First-principles data

We ran vdW-DF3-opt1 on a (11-20) slab of kotulskite (palladium monotelluride) (6.2 Å film) and found that its surface energy is 0.71 J/m2.
When the neutral Rh$_{\mathrm{Nb}}$ defect in cubic NbRhNi$_{4}$ [F-43m] (24-atom cell) is calculated with mBEEF, the density of states within about 0.4 eV of the Fermi level is 0.799 states/eV per atom, the spin polarisation near the Fermi level is -32.32 %, the net spin moment of the cell is 10.34 μB and the largest spin moment on one atom is 0.802 μB.
We ran r2SCAN+D3(BJ) on a tetragonal TaNb$_{2}$O$_{6}$(001) slab [P4$_{2}$/mnm] (8.7 Å film) and found that its calculated band gap is 0.00 eV.
When SnHg3Mg4S6Te2 [I4mm] is calculated with PET-OMat-S (machine-learned potential), the shear modulus (Hill average) is 10.96 GPa, the Young's modulus (Hill average) is 30.19 GPa, the highest zone-centre vibration of the computed cell is 345.3 cm⁻¹, the energy of mixing from Hg2Mg2S3Te and Sn2Mg2S3Te in the P4mm structure is 16.78 meV/atom and the Poisson's ratio (Hill average) is 0.378.
When an orthorhombic WCrB(100) slab [Immm] (7.6 Å film) is calculated with DFT-r2SCAN, the mean distance to the nearest neighbour is 2.088 Å, the distance between the film's outermost nuclei is 6.063 Å and the shortest distance between two atoms is 1.740 Å.
We ran DFT-r2SCAN on the Al$_{\mathrm{Ga}}$ defect (4-fold site) in orthorhombic SrFeGa$_{4}$ [Pmma] (1 in 16) and found that its lattice constant a is 7.782 Å, its lattice constant b is 3.958 Å, its lattice constant c is 7.408 Å and its change in volume per atom is -0.192 %.
We ran DFT-HSE06 on the Mo$_{\mathrm{Mn}}$ defect in tetragonal MnAg$_{3}$Se$_{4}$ [I-42m] (1 in 4) and found that its net spin moment of the cell is 7.005 μB and its largest spin moment on one atom is 3.970 μB.
When a triclinic Ag$_{2}$PdSnF$_{8}$(110) slab [P-1] (7.5 Å film) is calculated with DFT-HSE06, the ionization energy is 7.96 eV.